Relaxed structures from a DFT study of interstitial Ag at the Cd core of the 30° Shockley partial in CdTe (F-43m)

They can include metastable forms and reference structures, such as a clean host or a free molecule. Learned potentials proposed many of the starting structures, and made any amorphous part.

The defect in the perfect supercell (AgCd288Te288, charge +1), relaxed in r2SCAN:
577
Lattice="24.0947 -22.7167 0 24.0947 22.7167 0 0 0 18.5481" pbc="T T T"
Te 24.092 -19.878 0
Cd 26.769 -18.933 0.001
Te 18.74 -16.088 0
Te 26.767 -16.093 0
Cd 21.416 -15.142 0
Cd 29.441 -15.15 0.003
Te 13.386 -12.303 0
Te 21.416 -12.304 0
Te 29.434 -12.308 0.004
Cd 16.063 -11.356 0
Cd 24.09 -11.358 0
Cd 32.096 -11.349 0.032
Te 16.063 -8.517 0
Te 24.094 -8.519 0
Cd 10.709 -7.572 0
Cd 18.739 -7.572 0
Cd 26.767 -7.571 0.002
Cd 34.797 -7.568 0.023
Te 10.708 -4.732 0
Te 18.74 -4.732 0
Te 26.771 -4.732 0
Te 42.833 -4.735 0.004
Cd 5.356 -3.786 0
Cd 13.386 -3.788 0
Cd 21.417 -3.788 0
Cd 29.443 -3.782 0.002
Cd 37.462 -3.76 0.031
Te 5.354 -0.946 0
Te 13.386 -0.946 -0.001
Te 21.419 -0.947 0
Te 29.449 -0.945 0
Te 37.479 -0.931 0.003
Te 45.511 -0.947 0
Cd 0.001 0 0.001
Cd 8.031 -0.002 0
Cd 16.064 -0.007 0.001
Cd 24.096 -0.003 0.001
Cd 32.124 0.004 0.002
Cd 40.161 0.01 0.003
Te 8.032 2.84 0
Te 16.065 2.838 0.003
Te 24.098 2.838 0.001
Te 32.128 2.84 0
Te 40.158 2.845 0
Cd 10.708 3.779 0.002
Cd 26.776 3.784 0.001
Cd 34.803 3.791 0
Cd 42.836 3.792 0
Te 10.71 6.628 0.004
Te 26.776 6.624 0.001
Te 34.804 6.628 0
Cd 21.431 7.563 0.001
Cd 29.454 7.572 0
Cd 37.481 7.576 0
Te 29.451 10.411 -0.001
Cd 32.129 11.36 0
Te 24.096 14.196 0.002
Te 32.126 14.199 0
Cd 26.778 15.145 0.001
Te 26.771 17.984 -0.001
Cd 21.423 18.933 0.002
Cd 16.13 11.31 0.117
Cd 22.756 -18.928 2.319
Te 22.754 -16.09 2.318
Te 30.784 -16.094 2.319
Cd 17.402 -15.141 2.319
Cd 25.429 -15.145 2.319
Te 17.401 -12.303 2.318
Te 25.427 -12.306 2.32
Te 33.469 -12.31 2.319
Cd 12.049 -11.357 2.318
Cd 20.077 -11.357 2.319
Cd 28.099 -11.357 2.325
Cd 36.131 -11.345 2.335
Te 12.047 -8.517 2.318
Te 20.078 -8.517 2.319
Te 28.112 -8.519 2.318
Te 36.138 -8.515 2.33
Cd 14.724 -7.572 2.318
Cd 22.754 -7.573 2.319
Cd 30.784 -7.567 2.321
Cd 38.804 -7.566 2.335
Te 6.692 -4.733 2.318
Te 14.724 -4.732 2.318
Te 22.756 -4.733 2.318
Te 30.787 -4.732 2.318
Te 38.826 -4.734 2.318
Cd 9.37 -3.788 2.318
Cd 17.401 -3.789 2.319
Cd 25.431 -3.786 2.32
Cd 33.46 -3.784 2.32
Cd 41.503 -3.774 2.325
Te 1.338 -0.946 2.318
Te 9.369 -0.947 2.318
Te 17.402 -0.947 2.319
Te 25.434 -0.947 2.319
Te 33.466 -0.948 2.317
Te 41.498 -0.942 2.319
Cd 4.016 -0.001 2.318
Cd 12.046 -0.006 2.318
Cd 20.08 -0.003 2.318
Cd 28.11 0 2.32
Cd 36.138 0.012 2.325
Cd 44.178 0.006 2.319
Te 4.014 2.839 2.318
Te 12.046 2.838 2.32
Te 20.08 2.84 2.317
Te 28.113 2.839 2.319
Te 36.142 2.846 2.32
Te 44.173 2.842 2.318
Cd 6.69 3.781 2.319
Cd 14.721 3.779 2.318
Cd 22.76 3.78 2.319
Cd 30.79 3.787 2.319
Cd 38.82 3.792 2.319
Te 14.72 6.628 2.319
Te 22.761 6.623 2.319
Te 30.79 6.626 2.319
Te 38.819 6.629 2.318
Cd 17.407 7.528 2.324
Cd 9.362 7.562 2.325
Cd 25.441 7.571 2.318
Cd 33.467 7.574 2.319
Te 25.434 10.411 2.316
Te 33.466 10.413 2.318
Cd 20.122 11.368 2.324
Cd 28.114 11.358 2.317
Te 20.075 14.201 2.318
Te 28.111 14.197 2.319
Cd 30.79 15.145 2.318
Cd 22.762 15.15 2.318
Te 22.757 17.986 2.319
Cd 25.438 18.933 2.318
Te 17.442 10.383 2.381
Te 24.094 -19.876 4.637
Cd 26.771 -18.931 4.637
Te 18.74 -16.089 4.637
Te 26.77 -16.091 4.637
Cd 21.416 -15.142 4.637
Cd 29.444 -15.146 4.638
Te 13.385 -12.303 4.637
Te 21.416 -12.304 4.638
Te 29.45 -12.306 4.636
Cd 16.062 -11.356 4.637
Cd 24.09 -11.357 4.64
Cd 32.123 -11.359 4.64
Te 16.063 -8.517 4.637
Te 24.095 -8.518 4.637
Te 32.124 -8.521 4.637
Cd 10.709 -7.572 4.637
Cd 18.739 -7.572 4.637
Cd 26.77 -7.571 4.637
Te 10.708 -4.732 4.636
Te 18.74 -4.732 4.638
Te 26.773 -4.733 4.638
Te 34.805 -4.729 4.637
Te 42.839 -4.728 4.639
Cd 5.356 -3.787 4.637
Cd 13.386 -3.789 4.637
Cd 21.417 -3.788 4.636
Cd 29.446 -3.784 4.639
Cd 37.481 -3.781 4.639
Te 5.353 -0.947 4.637
Te 13.386 -0.947 4.637
Te 21.419 -0.948 4.636
Te 29.45 -0.947 4.637
Te 37.483 -0.946 4.636
Te 45.514 -0.943 4.637
Cd 0.003 0.003 4.637
Cd 8.03 -0.004 4.637
Cd 16.062 -0.004 4.636
Cd 24.096 -0.003 4.638
Cd 32.126 0.002 4.636
Cd 40.159 0.008 4.638
Te 8.029 2.837 4.637
Te 16.063 2.84 4.636
Te 24.097 2.838 4.637
Te 32.128 2.839 4.637
Te 40.158 2.843 4.637
Cd 10.705 3.777 4.639
Cd 18.744 3.772 4.64
Cd 26.775 3.785 4.637
Cd 34.803 3.791 4.639
Cd 42.836 3.791 4.637
Te 10.706 6.62 4.639
Te 18.748 6.615 4.644
Te 26.775 6.625 4.637
Te 34.804 6.628 4.638
Cd 13.379 7.562 4.643
Cd 21.426 7.566 4.638
Cd 29.453 7.572 4.637
Cd 37.481 7.576 4.637
Te 13.384 10.407 4.635
Te 21.43 10.408 4.644
Te 29.451 10.411 4.635
Cd 24.11 11.36 4.639
Cd 32.129 11.36 4.636
Te 16.068 14.202 4.635
Te 24.094 14.198 4.635
Te 32.126 14.199 4.637
Cd 26.775 15.146 4.636
Cd 18.748 15.155 4.643
Te 26.772 17.984 4.636
Cd 21.425 18.938 4.639
Cd 34.79 -7.562 4.654
Cd 16.05 11.369 4.664
Cd 22.757 -18.927 6.955
Te 22.755 -16.089 6.955
Te 30.784 -16.094 6.955
Cd 17.401 -15.141 6.955
Cd 25.431 -15.144 6.955
Te 17.4 -12.303 6.955
Te 25.435 -12.305 6.955
Te 33.464 -12.31 6.955
Cd 12.047 -11.357 6.955
Cd 20.076 -11.356 6.955
Cd 28.11 -11.359 6.956
Cd 36.133 -11.36 6.956
Te 12.047 -8.517 6.955
Te 20.079 -8.517 6.955
Te 28.109 -8.52 6.956
Te 36.147 -8.522 6.956
Cd 14.724 -7.572 6.955
Cd 22.755 -7.571 6.955
Cd 30.78 -7.571 6.956
Cd 38.818 -7.562 6.956
Te 6.692 -4.733 6.955
Te 14.724 -4.732 6.955
Te 22.756 -4.732 6.956
Te 30.789 -4.733 6.956
Te 38.824 -4.729 6.955
Cd 9.37 -3.789 6.955
Cd 17.4 -3.787 6.955
Cd 25.432 -3.787 6.956
Cd 33.461 -3.779 6.956
Cd 41.501 -3.775 6.955
Te 1.339 -0.945 6.955
Te 9.369 -0.948 6.955
Te 17.401 -0.945 6.955
Te 25.435 -0.947 6.956
Te 33.467 -0.944 6.955
Te 41.498 -0.941 6.955
Cd 4.017 -0.001 6.955
Cd 12.046 -0.007 6.955
Cd 20.08 -0.01 6.955
Cd 28.111 0 6.956
Cd 36.144 0.003 6.955
Cd 44.177 0.007 6.955
Te 4.014 2.839 6.955
Te 12.047 2.836 6.955
Te 20.084 2.832 6.955
Te 28.112 2.839 6.955
Te 36.144 2.84 6.955
Te 44.174 2.843 6.955
Cd 6.689 3.781 6.955
Cd 14.723 3.776 6.955
Cd 22.761 3.781 6.956
Cd 30.789 3.786 6.955
Cd 38.819 3.791 6.955
Te 14.725 6.622 6.956
Te 22.761 6.622 6.956
Te 30.789 6.625 6.955
Te 38.819 6.628 6.955
Cd 9.362 7.565 6.955
Cd 17.401 7.562 6.956
Cd 25.44 7.57 6.955
Cd 33.466 7.576 6.955
Te 17.41 10.406 6.955
Te 25.442 10.41 6.955
Te 33.464 10.414 6.955
Cd 20.088 11.363 6.955
Cd 28.121 11.36 6.955
Te 20.083 14.2 6.955
Te 28.109 14.198 6.955
Cd 22.765 15.149 6.955
Cd 30.789 15.145 6.955
Te 22.759 17.986 6.955
Cd 25.439 18.934 6.955
Cd 16.049 11.369 9.246
Te 24.094 -19.875 9.274
Cd 26.771 -18.931 9.274
Te 18.74 -16.089 9.274
Te 26.77 -16.091 9.274
Cd 21.416 -15.142 9.273
Cd 29.444 -15.146 9.272
Te 13.386 -12.303 9.274
Te 21.416 -12.303 9.273
Te 29.451 -12.306 9.275
Cd 16.062 -11.356 9.274
Cd 24.091 -11.357 9.271
Cd 32.123 -11.359 9.271
Te 16.063 -8.517 9.274
Te 24.095 -8.518 9.274
Te 32.124 -8.521 9.275
Cd 10.709 -7.572 9.274
Cd 18.739 -7.572 9.273
Cd 26.77 -7.571 9.275
Cd 34.791 -7.562 9.258
Te 10.708 -4.732 9.274
Te 18.74 -4.732 9.273
Te 26.772 -4.733 9.274
Te 34.805 -4.729 9.274
Te 42.839 -4.728 9.272
Cd 5.357 -3.787 9.274
Cd 13.386 -3.789 9.274
Cd 21.417 -3.788 9.275
Cd 29.446 -3.784 9.272
Cd 37.481 -3.781 9.271
Te 5.353 -0.947 9.274
Te 13.386 -0.947 9.274
Te 21.419 -0.947 9.276
Te 29.45 -0.947 9.274
Te 37.483 -0.946 9.275
Te 45.514 -0.943 9.273
Cd 0.003 0.003 9.273
Cd 8.031 -0.004 9.274
Cd 16.062 -0.004 9.274
Cd 24.096 -0.003 9.274
Cd 32.126 0.002 9.274
Cd 40.159 0.008 9.272
Te 8.029 2.837 9.273
Te 16.063 2.84 9.275
Te 24.097 2.838 9.274
Te 32.128 2.839 9.274
Te 40.158 2.843 9.274
Cd 10.705 3.776 9.272
Cd 18.744 3.771 9.271
Cd 26.775 3.785 9.274
Cd 34.803 3.791 9.271
Cd 42.836 3.791 9.274
Te 10.706 6.62 9.272
Te 18.748 6.615 9.267
Te 26.775 6.625 9.274
Te 34.804 6.628 9.273
Cd 13.379 7.562 9.268
Cd 21.426 7.566 9.274
Cd 29.453 7.572 9.274
Cd 37.481 7.576 9.273
Te 13.384 10.406 9.277
Te 21.43 10.408 9.267
Te 29.45 10.412 9.275
Cd 24.11 11.36 9.271
Cd 32.129 11.36 9.275
Te 16.068 14.202 9.276
Te 24.094 14.198 9.275
Te 32.126 14.199 9.273
Cd 26.775 15.146 9.274
Cd 18.748 15.156 9.267
Te 26.772 17.984 9.274
Cd 21.425 18.938 9.272
Te 17.444 10.382 11.528
Cd 22.756 -18.928 11.592
Te 22.754 -16.09 11.592
Te 30.784 -16.094 11.591
Cd 17.402 -15.141 11.592
Cd 25.429 -15.145 11.591
Te 17.401 -12.302 11.592
Te 25.428 -12.305 11.591
Te 33.469 -12.31 11.593
Cd 12.048 -11.357 11.592
Cd 20.078 -11.356 11.592
Cd 28.099 -11.357 11.586
Cd 36.132 -11.345 11.578
Te 12.047 -8.517 11.592
Te 20.078 -8.517 11.592
Te 28.112 -8.519 11.594
Te 36.138 -8.515 11.583
Cd 14.724 -7.572 11.592
Cd 22.754 -7.572 11.592
Cd 30.784 -7.567 11.591
Cd 38.804 -7.565 11.577
Te 6.692 -4.733 11.592
Te 14.724 -4.732 11.593
Te 22.756 -4.733 11.593
Te 30.787 -4.731 11.593
Te 38.826 -4.734 11.592
Cd 9.37 -3.788 11.592
Cd 17.401 -3.789 11.592
Cd 25.431 -3.786 11.592
Cd 33.46 -3.784 11.591
Cd 41.503 -3.773 11.585
Te 1.338 -0.946 11.592
Te 9.369 -0.947 11.592
Te 17.402 -0.947 11.592
Te 25.434 -0.947 11.592
Te 33.466 -0.948 11.593
Te 41.498 -0.941 11.591
Cd 4.016 -0.001 11.592
Cd 12.046 -0.006 11.592
Cd 20.08 -0.003 11.594
Cd 28.11 0 11.591
Cd 36.138 0.012 11.585
Cd 44.178 0.006 11.591
Te 4.014 2.839 11.592
Te 12.046 2.838 11.591
Te 20.08 2.84 11.594
Te 28.113 2.839 11.592
Te 36.142 2.846 11.59
Te 44.173 2.842 11.592
Cd 6.69 3.781 11.591
Cd 14.721 3.778 11.592
Cd 22.76 3.78 11.593
Cd 30.79 3.787 11.592
Cd 38.82 3.793 11.591
Te 14.72 6.628 11.592
Te 22.761 6.623 11.592
Te 30.79 6.626 11.592
Te 38.819 6.629 11.592
Cd 17.407 7.527 11.587
Cd 9.362 7.562 11.585
Cd 25.441 7.571 11.592
Cd 33.467 7.574 11.592
Te 25.433 10.411 11.594
Te 33.466 10.413 11.592
Cd 20.123 11.368 11.587
Cd 28.114 11.358 11.594
Te 20.075 14.202 11.592
Te 28.111 14.197 11.591
Cd 30.79 15.145 11.592
Cd 22.762 15.15 11.592
Te 22.758 17.986 11.591
Cd 25.439 18.933 11.592
Cd 16.133 11.308 13.791
Te 24.092 -19.878 13.911
Cd 26.769 -18.933 13.91
Te 18.74 -16.088 13.911
Te 26.767 -16.093 13.91
Cd 21.416 -15.142 13.911
Cd 29.441 -15.15 13.907
Te 13.386 -12.303 13.911
Te 21.416 -12.303 13.911
Te 29.434 -12.308 13.907
Cd 16.063 -11.357 13.911
Cd 24.091 -11.357 13.91
Cd 32.096 -11.349 13.879
Te 16.063 -8.517 13.911
Te 24.094 -8.518 13.911
Te 32.129 -8.516 13.916
Cd 10.709 -7.572 13.911
Cd 18.739 -7.572 13.911
Cd 26.767 -7.57 13.909
Cd 34.797 -7.567 13.89
Te 10.708 -4.732 13.911
Te 18.74 -4.732 13.911
Te 26.771 -4.732 13.911
Te 34.802 -4.735 13.916
Te 42.833 -4.735 13.906
Cd 5.356 -3.786 13.911
Cd 13.386 -3.788 13.911
Cd 21.417 -3.788 13.911
Cd 29.443 -3.782 13.91
Cd 37.462 -3.759 13.879
Te 5.354 -0.946 13.911
Te 13.386 -0.946 13.911
Te 21.419 -0.947 13.911
Te 29.449 -0.945 13.911
Te 37.479 -0.931 13.907
Te 45.511 -0.947 13.91
Cd 0.001 0 13.91
Cd 8.032 -0.002 13.91
Cd 16.064 -0.007 13.91
Cd 24.096 -0.003 13.911
Cd 32.124 0.004 13.909
Cd 40.161 0.011 13.907
Te 8.032 2.84 13.911
Te 16.065 2.838 13.908
Te 24.098 2.838 13.911
Te 32.128 2.84 13.911
Te 40.158 2.845 13.91
Cd 10.708 3.779 13.908
Cd 18.744 3.778 13.914
Cd 26.776 3.784 13.911
Cd 34.803 3.791 13.91
Cd 42.836 3.792 13.91
Te 10.71 6.628 13.907
Te 18.746 6.627 13.916
Te 26.776 6.624 13.91
Te 34.804 6.628 13.911
Cd 13.389 7.548 13.918
Cd 21.431 7.563 13.911
Cd 29.454 7.572 13.911
Cd 37.481 7.576 13.911
Te 13.394 10.423 13.926
Te 21.417 10.406 13.916
Te 29.451 10.411 13.911
Cd 24.103 11.358 13.914
Cd 32.129 11.36 13.911
Te 16.055 14.186 13.926
Te 24.096 14.196 13.908
Te 32.126 14.199 13.911
Cd 18.763 15.15 13.918
Cd 26.778 15.146 13.909
Te 26.772 17.984 13.911
Cd 21.424 18.933 13.908
Cd 22.758 -18.927 16.229
Te 22.755 -16.089 16.229
Te 30.774 -16.101 16.229
Cd 17.402 -15.141 16.229
Cd 25.43 -15.144 16.229
Te 17.401 -12.303 16.229
Te 25.43 -12.305 16.229
Te 33.382 -12.335 16.229
Cd 12.048 -11.357 16.229
Cd 20.077 -11.357 16.229
Cd 28.101 -11.356 16.23
Cd 35.996 -11.411 16.231
Te 12.047 -8.517 16.229
Te 20.079 -8.518 16.229
Te 28.108 -8.518 16.23
Te 36.159 -8.531 16.23
Cd 14.724 -7.572 16.229
Cd 22.754 -7.572 16.23
Cd 30.775 -7.564 16.23
Cd 38.819 -7.418 16.231
Te 6.692 -4.733 16.229
Te 14.724 -4.732 16.229
Te 22.756 -4.733 16.23
Te 30.784 -4.73 16.23
Te 38.82 -4.645 16.229
Cd 9.37 -3.788 16.229
Cd 17.401 -3.788 16.23
Cd 25.431 -3.786 16.23
Cd 33.454 -3.777 16.23
Cd 41.534 -3.759 16.229
Te 1.337 -0.947 16.229
Te 9.368 -0.947 16.229
Te 17.402 -0.946 16.23
Te 25.434 -0.947 16.23
Te 33.465 -0.944 16.23
Te 41.501 -0.931 16.229
Cd 4.015 -0.004 16.229
Cd 12.045 -0.007 16.229
Cd 20.08 -0.006 16.23
Cd 28.11 0.001 16.23
Cd 36.138 0.009 16.229
Cd 44.183 0.011 16.229
Te 4.01 2.836 16.229
Te 12.044 2.838 16.229
Te 20.083 2.837 16.23
Te 28.113 2.84 16.23
Te 36.142 2.844 16.229
Te 44.175 2.846 16.229
Cd 6.686 3.774 16.229
Cd 14.725 3.758 16.23
Cd 22.762 3.779 16.23
Cd 30.789 3.787 16.229
Cd 38.82 3.792 16.229
Te 14.726 6.612 16.23
Te 22.763 6.621 16.23
Te 30.79 6.626 16.229
Te 38.819 6.629 16.229
Cd 9.358 7.528 16.229
Cd 17.396 7.548 16.23
Cd 25.443 7.569 16.23
Cd 33.467 7.575 16.229
Te 17.385 10.422 16.229
Te 25.436 10.409 16.229
Te 33.465 10.413 16.229
Cd 20.098 11.371 16.23
Cd 28.117 11.359 16.229
Ag 14.714 12.311 16.224
Te 20.091 14.201 16.23
Te 28.11 14.198 16.229
Cd 30.79 15.145 16.229
Cd 22.781 15.153 16.229
Te 22.755 17.987 16.229
Cd 25.438 18.933 16.229
Te 32.129 -8.516 18.544
Te 34.802 -4.736 18.544
Cd 18.744 3.778 18.545
Te 18.745 6.627 18.544
Cd 13.388 7.548 18.541
Te 13.392 10.422 18.535
Te 21.417 10.406 18.543
Cd 24.102 11.358 18.545
Te 16.055 14.187 18.534
Cd 18.763 15.15 18.541
